Computed values

r²SCAN+rVV10 predicts that cubic V (space group No. 223) has an electronic density of states near the Fermi level (within about 0.4 eV) of 1.260 states/eV per atom. WC gives orthorhombic In₂La₃ (space group No. 71) an electronic density of states near the Fermi level (within about 0.4 eV) of 1.071 states/eV per atom. HSE predicts that orthorhombic Co₄RhIr₅ (space group No. 38) (remark: doubtful: the cell isn't fully relaxed) has an electronic density of states near the Fermi level (within about 0.4 eV) of 0.518 states/eV per atom, a spin polarisation near the Fermi level of -10.26 %, a maximum spin magnetic moment on a single atom of 2.435 Bohr magnetons and an enthalpy of mixing ΔH_mix from the I4/mmm end members Rh₃Co₂ and Ir₃Co₂ of 20.49 meV atom⁻¹. PBEsol+SOC predicts that orthorhombic NiPb₂N₂ (space group No. 69) has an electronic density of states near the Fermi level (within about 0.4 eV) of 0.698 states/eV per atom, a maximum spin magnetic moment on a single atom of 0.353 Bohr magnetons and a magnitude of the largest atomic orbital magnetic moment of 0.020 Bohr magnetons. HSE predicts that La2GaAl2Ge (space group Amm2) has an electronic density of states near the Fermi level (within about 0.4 eV) of 0.359 states/eV per atom. HISS predicts that orthorhombic PbIn₅Fe₆ (space group No. 71) has an electronic density of states near the Fermi level (within about 0.4 eV) of 0.288 states/eV per atom, a spin polarisation near the Fermi level of -11.56 % and a maximum spin magnetic moment on a single atom of 2.919 Bohr magnetons. GGA-PBEsol predicts that Ca4TeSI2 (space group P2/m) has an electronic density of states near the Fermi level (within about 0.4 eV) of 0.461 states/eV per atom. rev-vdW-DF2 gives tetragonal CaLa₂CSn (space group No. 123) an electronic density of states near the Fermi level (within about 0.4 eV) of 0.347 states/eV per atom. OFR2 predicts that monoclinic Al₂GaInN₃As (space group No. 6) has an electronic density of states near the Fermi level (within about 0.4 eV) of 0.115 states/eV per atom and an enthalpy of mixing ΔH_mix from the Pm end members Ga₂Al₂N₃As and In₂Al₂N₃As of 50.89 meV atom⁻¹. HSE06+D3(BJ) predicts that monoclinic HfTe₃ (space group No. 11) has an electronic density of states near the Fermi level (within about 0.4 eV) of 0.190 states/eV per atom. GGA-PBEsol predicts that monoclinic Ga₂InSc₆S₃ (space group No. 12) has an electronic density of states near the Fermi level (within about 0.4 eV) of 0.467 states/eV per atom. OFR2 gives monoclinic Ga₂AuPt₃Mg₄ (space group No. 5) an electronic density of states near the Fermi level (within about 0.4 eV) of 0.313 states/eV per atom.